Relaxed structures from a DFT study of the ligand transfer F* + AlCl(CH3)2 → CH3* + AlFCl(CH3), which hands CH3 to a top In atom (originally bonded to 3 O and 3 F; already with 1 CH3 in place of as many F) on fluorinated bixbyite In2O3(111), with 3.4 F per nm²

They can include metastable forms and reference structures, such as a clean host or a free molecule. Learned potentials proposed many of the starting structures, and made any amorphous part.

A slab (1 C, 11 F, 3 H, 48 In and 66 O atoms), relaxed in r2SCAN+rVV10 with the first 43 atoms held:
129
Lattice="14.3236 0 0 -7.1618 12.4046 0 0 0 25" pbc="T T F"
F 4.151 0.143 6.001
F 12.12 3.526 6
F 5.206 8.733 6
F -0.077 6.39 6.285
F 1.662 9.144 6.285
F -1.592 9.274 6.285
O 3.451 6.006 6.653
O -3.689 6.41 6.653
O 0.23 12.391 6.653
O 8.844 3.03 6.839
O 5.36 3.228 6.839
O 7.274 6.145 6.839
O 10.521 0.148 6.889
O 2.026 3.216 6.889
O 8.93 9.039 6.889
In -1.907 5.341 7.19
In 3.485 8.084 7.189
In -1.586 11.382 7.19
In 3.672 1.929 7.34
In 7.034 1.99 7.258
In 10.812 2.217 7.339
In 9.079 5.097 7.258
In 5.366 5.315 7.258
In 6.993 8.256 7.339
In -0.003 8.269 7.433
In 1.715 5.209 7.535
In -3.512 8.311 7.536
In 1.789 11.287 7.535
In 0.351 2.24 7.654
In -5.401 10.977 7.654
In 5.042 11.591 7.654
O 1.878 0.639 7.798
O 12.827 1.309 7.797
O 6.772 10.455 7.797
O -0.246 4.362 8.107
O 3.502 10.012 8.106
O -3.265 10.432 8.107
O 5.278 0.785 8.201
O 11.001 4.179 8.202
O 5.2 7.438 8.201
O -1.668 7.31 8.318
O 1.661 7.307 8.317
O -0.001 10.191 8.318
O 7.313 2.249 9.329
O 5.459 4.956 9.325
O 8.715 5.219 9.327
O 10.551 1.847 9.541
O 3.477 2.341 9.536
O 7.441 8.245 9.548
O 1.93 4.866 9.715
O -3.909 8.28 9.697
O 1.967 11.644 9.703
O 0.286 2.019 9.838
O -5.559 11.138 9.838
O 5.259 11.649 9.834
In 2.056 0.865 10.171
In 5.416 1.285 10.211
In 12.533 1.338 10.167
In 10.474 4.061 10.195
In 5.569 7.092 10.214
In 6.889 10.217 10.205
In 0.003 4.12 10.312
In -3.57 10.327 10.3
In 3.571 10.329 10.307
In 7.16 4.139 10.368
In 3.838 4.224 10.438
In 8.753 1.201 10.464
In 1.776 6.914 10.47
In 8.891 6.996 10.462
In -2.062 7.383 10.472
In 0.272 10.485 10.468
O -0.3 6.208 10.809
O 1.882 9.01 10.777
O -1.592 9.511 10.772
O -1.936 3.414 10.898
O -3.262 12.371 10.931
O 5.203 9.063 10.963
O 6.871 0.041 11.123
O 10.83 5.934 11.132
O 3.761 6.443 11.111
O 5.604 3.044 11.376
O 8.884 3.334 11.384
O 6.991 6.039 11.376
O 1.667 0.989 12.309
O 12.619 0.982 12.324
O 3.351 4.112 12.434
O 7.152 10.591 12.379
O 9.099 0.858 12.469
O 9.012 7.5 12.461
O -3.864 10.177 12.462
O 3.566 10.664 12.472
O 0.207 3.827 12.603
O 1.482 6.946 12.828
O -1.863 7.613 12.824
O 0.365 10.201 12.816
In 12.481 3.085 13.024
In -0.358 6.007 12.99
In 2.096 9.081 12.962
In -1.767 9.679 12.959
In 5.343 9.453 13.133
In -3.671 12.327 13.104
In 7.314 0.005 13.321
In -0.012 0.073 13.349
In 3.515 6.068 13.312
In 10.628 6.368 13.321
In 10.804 0.169 13.442
In 1.967 2.922 13.374
In 8.747 9.325 13.439
In 8.927 2.969 13.469
In 5.26 3.18 13.457
In 7.273 6.313 13.455
O -2.052 5.055 13.745
O 3.78 8.141 13.747
O -1.784 11.613 13.747
O 7.043 2.114 13.89
O 8.945 5.069 13.871
O 5.464 5.251 13.873
O 3.7 1.848 13.988
O 10.842 2.259 14.034
O 6.915 8.332 13.993
F -5.325 11.317 14.359
F 5.284 11.383 14.367
F 2.194 4.72 14.621
F -4.129 8.136 14.632
F 1.914 11.909 14.638
C 0.126 1.376 15.119
H -0.347 2.366 15.112
H 1.165 1.49 15.454
H -0.376 0.816 15.911

A slab (1 Al, 3 C, 1 Cl, 11 F, 9 H, 48 In and 66 O atoms), relaxed in r2SCAN+rVV10 with the first 43 atoms held:
139
Lattice="14.3236 0 0 -7.1618 12.4046 0 0 0 25" pbc="T T F"
F 4.151 0.143 6.001
F 12.12 3.526 6
F 5.206 8.733 6
F -0.077 6.39 6.285
F 1.662 9.144 6.285
F -1.592 9.274 6.285
O 3.451 6.006 6.653
O -3.689 6.41 6.653
O 0.23 12.391 6.653
O 8.844 3.03 6.839
O 5.36 3.228 6.839
O 7.274 6.145 6.839
O 10.521 0.148 6.889
O 2.026 3.216 6.889
O 8.93 9.039 6.889
In -1.907 5.341 7.19
In 3.485 8.084 7.189
In -1.586 11.382 7.19
In 3.672 1.929 7.34
In 7.034 1.99 7.258
In 10.812 2.217 7.339
In 9.079 5.097 7.258
In 5.366 5.315 7.258
In 6.993 8.256 7.339
In -0.003 8.269 7.433
In 1.715 5.209 7.535
In -3.512 8.311 7.536
In 1.789 11.287 7.535
In 0.351 2.24 7.654
In -5.401 10.977 7.654
In 5.042 11.591 7.654
O 1.878 0.639 7.798
O 12.827 1.309 7.797
O 6.772 10.455 7.797
O -0.246 4.362 8.107
O 3.502 10.012 8.106
O -3.265 10.432 8.107
O 5.278 0.785 8.201
O 11.001 4.179 8.202
O 5.2 7.438 8.201
O -1.668 7.31 8.318
O 1.661 7.307 8.317
O -0.001 10.191 8.318
O 7.327 2.246 9.329
O 5.474 4.951 9.319
O 8.723 5.206 9.335
O 3.475 2.349 9.533
O 10.549 1.841 9.555
O 7.445 8.241 9.55
O 1.932 4.869 9.711
O -3.911 8.273 9.696
O 1.967 11.644 9.715
O 0.293 2.025 9.833
O -5.561 11.139 9.836
O 5.249 11.649 9.838
In 12.547 1.343 10.142
In 2.057 0.865 10.162
In 5.402 1.306 10.196
In 10.473 4.051 10.197
In 5.58 7.09 10.211
In 6.886 10.219 10.203
In 0.008 4.131 10.306
In -3.571 10.324 10.299
In 3.56 10.315 10.323
In 7.167 4.129 10.368
In 3.842 4.237 10.431
In 8.755 1.191 10.5
In 1.784 6.92 10.475
In 8.894 6.99 10.464
In -2.062 7.382 10.47
In 0.274 10.483 10.476
O -0.305 6.21 10.806
O 1.885 9.008 10.8
O -1.601 9.512 10.765
O -1.929 3.414 10.887
O -3.264 12.373 10.925
O 5.206 9.066 10.958
O 6.861 0.077 11.097
O 10.832 5.924 11.136
O 3.778 6.43 11.09
O 5.603 3.052 11.372
O 8.891 3.288 11.397
O 7.002 6.03 11.378
O 1.666 0.995 12.3
O 12.666 0.992 12.299
O 3.356 4.116 12.43
O 7.158 10.585 12.375
O 9.019 7.488 12.465
O -3.871 10.172 12.457
O 3.559 10.664 12.506
O 9.08 0.779 12.554
O 0.217 3.835 12.594
O 0.347 10.276 12.741
O 1.504 6.921 12.782
O -1.855 7.616 12.817
In 12.51 3.112 13.008
In -0.342 6.026 12.994
In 2.054 9.062 13.031
In -1.762 9.678 12.961
In 5.352 9.436 13.128
In -3.699 12.329 13.091
In 7.191 0.048 13.258
In 10.916 0.196 13.347
In 3.527 6.074 13.3
In 10.639 6.366 13.323
In 0.017 0.063 13.357
In 1.969 2.932 13.375
In 5.241 3.2 13.45
In 8.755 9.315 13.44
In 8.928 2.964 13.485
In 7.281 6.31 13.458
O 3.814 8.124 13.699
O -2.033 5.068 13.752
O -1.836 11.613 13.753
O 7.025 2.134 13.871
O 8.955 5.058 13.873
O 5.473 5.255 13.876
O 3.697 1.85 13.981
O 10.867 2.261 13.984
O 6.932 8.329 14.001
F -5.331 11.32 14.358
F 5.323 11.398 14.356
F 2.194 4.714 14.62
F -4.115 8.131 14.632
C 0.13 1.384 15.117
H -0.398 2.346 15.121
F 1.23 8.897 15.063
Cl 1.823 11.941 15.335
H 1.164 1.555 15.443
H -0.327 0.796 15.917
H -1.246 10.808 16.097
Al 1.162 9.961 16.455
C -0.713 10.257 16.879
H -1.24 9.306 17.021
H 3.574 9.46 17.112
C 2.63 9.561 17.656
H -0.839 10.826 17.804
H 2.466 8.617 18.186
H 2.772 10.333 18.416

A slab (1 Al, 3 C, 1 Cl, 11 F, 9 H, 48 In and 66 O atoms), relaxed in r2SCAN+rVV10 with the first 43 atoms held:
139
Lattice="14.3236 0 0 -7.1618 12.4046 0 0 0 25" pbc="T T F"
F 4.151 0.143 6.001
F 12.12 3.526 6
F 5.206 8.733 6
F -0.077 6.39 6.285
F 1.662 9.144 6.285
F -1.592 9.274 6.285
O 3.451 6.006 6.653
O -3.689 6.41 6.653
O 0.23 12.391 6.653
O 8.844 3.03 6.839
O 5.36 3.228 6.839
O 7.274 6.145 6.839
O 10.521 0.148 6.889
O 2.026 3.216 6.889
O 8.93 9.039 6.889
In -1.907 5.341 7.19
In 3.485 8.084 7.189
In -1.586 11.382 7.19
In 3.672 1.929 7.34
In 7.034 1.99 7.258
In 10.812 2.217 7.339
In 9.079 5.097 7.258
In 5.366 5.315 7.258
In 6.993 8.256 7.339
In -0.003 8.269 7.433
In 1.715 5.209 7.535
In -3.512 8.311 7.536
In 1.789 11.287 7.535
In 0.351 2.24 7.654
In -5.401 10.977 7.654
In 5.042 11.591 7.654
O 1.878 0.639 7.798
O 12.827 1.309 7.797
O 6.772 10.455 7.797
O -0.246 4.362 8.107
O 3.502 10.012 8.106
O -3.265 10.432 8.107
O 5.278 0.785 8.201
O 11.001 4.179 8.202
O 5.2 7.438 8.201
O -1.668 7.31 8.318
O 1.661 7.307 8.317
O -0.001 10.191 8.318
O 7.308 2.262 9.323
O 5.486 4.979 9.336
O 8.73 5.254 9.341
O 10.542 1.837 9.524
O 3.486 2.36 9.531
O 7.463 8.244 9.584
O 1.941 4.875 9.713
O -3.912 8.27 9.721
O 1.957 11.637 9.7
O 0.288 2.016 9.824
O -5.56 11.14 9.831
O 5.246 11.647 9.822
In 12.53 1.338 10.134
In 2.06 0.872 10.154
In 5.42 1.306 10.206
In 10.469 4.048 10.187
In 5.593 7.1 10.217
In 6.878 10.226 10.178
In 0.011 4.119 10.304
In -3.56 10.334 10.295
In 3.557 10.326 10.302
In 3.852 4.24 10.437
In 7.184 4.159 10.37
In 8.744 1.193 10.45
In 1.782 6.918 10.468
In -2.072 7.376 10.493
In 0.256 10.479 10.472
In 8.915 7.01 10.57
O -0.304 6.212 10.803
O 1.875 9.01 10.781
O -1.601 9.498 10.796
O -1.935 3.404 10.874
O -3.26 12.386 10.91
O 5.194 9.07 10.95
O 6.861 0.042 11.107
O 3.778 6.454 11.11
O 10.811 5.908 11.16
O 5.623 3.068 11.375
O 8.886 3.302 11.364
O 7.05 6.085 11.407
O 1.666 1.015 12.28
O 12.6 0.956 12.277
O 7.116 10.63 12.343
O 3.378 4.128 12.437
O -3.893 10.203 12.432
O 9.08 0.831 12.459
O 0.245 3.816 12.539
O 3.548 10.66 12.47
O 9.144 7.507 12.672
O 1.485 6.947 12.813
O -1.911 7.572 12.845
O 0.34 10.195 12.803
In 12.52 3.016 12.993
In -0.337 5.989 12.978
In 2.07 9.083 12.972
In -1.793 9.651 12.999
In 5.308 9.465 13.114
In -3.676 12.349 13.076
In -0.022 0.127 13.322
In 3.52 6.081 13.312
In 0.126 12.388 13.307
In 10.787 0.154 13.44
In 1.979 2.937 13.353
In 8.909 2.898 13.447
In 10.665 6.168 13.355
In 8.666 9.436 13.357
In 5.266 3.188 13.456
In 7.283 6.313 13.499
O -1.97 4.953 13.708
O -1.811 11.611 13.725
O 8.891 4.975 13.809
O 3.761 8.152 13.755
O 7.017 2.077 13.887
O 5.47 5.263 13.885
O 6.898 8.355 13.939
O 3.698 1.86 13.979
O 10.845 2.231 14.008
F 5.295 11.396 14.35
F -5.414 11.457 14.286
F 2.171 4.741 14.6
F 1.895 11.885 14.628
F -4.197 9.201 14.987
C 0.049 1.483 15.074
H -0.426 2.472 15.092
H -0.894 8.35 15.114
H 1.083 1.602 15.426
H -1.085 10.048 15.65
H -0.452 0.906 15.855
C -1.315 9.003 15.892
Cl -3.622 6.484 15.975
Al -3.21 8.659 16.336
H -0.718 8.781 16.785
C -3.96 9.234 18.03
H -5.031 9.021 18.095
H -3.835 10.31 18.182
H -3.483 8.736 18.879

A slab (2 C, 10 F, 6 H, 48 In and 66 O atoms), relaxed in r2SCAN+rVV10 with the first 43 atoms held:
132
Lattice="14.3236 0 0 -7.1618 12.4046 0 0 0 25" pbc="T T F"
F 4.151 0.143 6.001
F 12.12 3.526 6
F 5.206 8.733 6
F -0.077 6.39 6.285
F 1.662 9.144 6.285
F -1.592 9.274 6.285
O 3.451 6.006 6.653
O -3.689 6.41 6.653
O 0.23 12.391 6.653
O 8.844 3.03 6.839
O 5.36 3.228 6.839
O 7.274 6.145 6.839
O 10.521 0.148 6.889
O 2.026 3.216 6.889
O 8.93 9.039 6.889
In -1.907 5.341 7.19
In 3.485 8.084 7.189
In -1.586 11.382 7.19
In 3.672 1.929 7.34
In 7.034 1.99 7.258
In 10.812 2.217 7.339
In 9.079 5.097 7.258
In 5.366 5.315 7.258
In 6.993 8.256 7.339
In -0.003 8.269 7.433
In 1.715 5.209 7.535
In -3.512 8.311 7.536
In 1.789 11.287 7.535
In 0.351 2.24 7.654
In -5.401 10.977 7.654
In 5.042 11.591 7.654
O 1.878 0.639 7.798
O 12.827 1.309 7.797
O 6.772 10.455 7.797
O -0.246 4.362 8.107
O 3.502 10.012 8.106
O -3.265 10.432 8.107
O 5.278 0.785 8.201
O 11.001 4.179 8.202
O 5.2 7.438 8.201
O -1.668 7.31 8.318
O 1.661 7.307 8.317
O -0.001 10.191 8.318
O 7.326 2.228 9.341
O 5.455 4.949 9.324
O 8.717 5.198 9.334
O 3.468 2.352 9.53
O 7.45 8.229 9.537
O 10.546 1.837 9.567
O 1.925 4.872 9.712
O -3.9 8.278 9.701
O 1.966 11.653 9.72
O 0.279 2.017 9.84
O -5.545 11.137 9.82
O 5.269 11.651 9.833
In 2.048 0.862 10.158
In 5.392 1.314 10.189
In 12.53 1.327 10.202
In 10.468 4.041 10.199
In 5.572 7.087 10.212
In 6.903 10.206 10.191
In 0 4.124 10.307
In -3.565 10.331 10.297
In 3.583 10.347 10.327
In 7.156 4.123 10.363
In 3.826 4.236 10.441
In 8.769 1.189 10.54
In 1.771 6.923 10.468
In 8.897 6.985 10.457
In -2.064 7.382 10.476
In 0.278 10.483 10.453
O -0.299 6.216 10.806
O 1.869 9.025 10.783
O -1.579 9.525 10.78
O -1.933 3.408 10.889
O 5.208 9.057 10.948
O -3.263 12.381 10.928
O 6.841 0.046 11.077
O 10.832 5.915 11.133
O 3.755 6.447 11.108
O 5.591 3.048 11.383
O 8.872 3.283 11.396
O 6.992 6.024 11.372
O 1.648 0.994 12.287
O 7.219 10.573 12.31
O 12.582 0.973 12.381
O 3.322 4.12 12.436
O 9.024 7.497 12.447
O -3.861 10.181 12.452
O 3.596 10.676 12.48
O 9.025 0.766 12.621
O 0.198 3.849 12.586
O 1.477 6.978 12.822
O -1.864 7.628 12.805
O 0.373 10.265 12.893
In 12.478 3.127 13.017
In -0.351 6.032 12.991
In 2.114 9.112 12.951
In -1.773 9.684 12.962
In 5.363 9.449 13.12
In -3.727 12.334 13.088
In 7.118 0.097 13.198
In -0.015 0.051 13.346
In 3.493 6.087 13.313
In 10.625 6.371 13.325
In 1.93 2.921 13.376
In 8.743 9.325 13.411
In 8.887 2.999 13.491
In 5.198 3.218 13.456
In 7.258 6.32 13.45
In 10.84 0.194 13.616
O 3.78 8.148 13.75
O -2.034 5.101 13.765
O -1.848 11.622 13.759
O 6.982 2.153 13.897
O 8.919 5.092 13.878
O 5.437 5.274 13.874
O 3.669 1.852 13.985
O 10.81 2.404 13.964
O 6.925 8.323 13.98
F -5.336 11.327 14.348
F 5.618 11.203 14.373
F 2.162 4.735 14.614
F -4.119 8.152 14.617
C 0.147 1.431 15.085
H -0.356 2.407 15.101
H 1.175 1.572 15.446
C 2.933 11.943 15.55
H 2.974 10.856 15.636
H 1.908 12.283 15.723
H -0.339 0.846 15.872
H 3.563 12.368 16.331

A molecule (1 Al, 1 C, 1 Cl, 1 F and 3 H atoms), relaxed in r2SCAN+rVV10:
7
pbc="F F F"
F -0.861 -0.834 -2.007
Al -0.619 0.187 -0.743
Cl -1.752 1.938 -0.757
C 0.624 -0.25 0.656
H 1.425 -0.897 0.293
H 1.067 0.643 1.097
H 0.116 -0.787 1.461
